- HfNiRu5Zn (Amm2): r2SCAN meta-GGA average distance from Ru to its 12 nearest neighbors 2.708 Å